Within r2SCAN on HSE06 geometries, substitutional Nb on the Hf site next to substitutional Si on the Hf site (Nb$_\text{Hf}$–Si$_\text{Hf}$) in monoclinic hafnium(IV) oxide (charge -1, spin 1, about C1 symmetry, nucleus: Nb with 7 O at 2.10 to 2.31 Å, part of the defect and with the most spin) is found to have a Voronoi spin population of the atom of 1.416 electrons.